Calculated properties

Task: estimate the HSE06 result for CoIrPt2Si2 in P-4m2 (remark: doubtful: it includes the strain energy of another functional's geometry).
Answer: mixing energy relative to CoPtSi and IrPtSi in the P4/nmm structure -10.78 meV/atom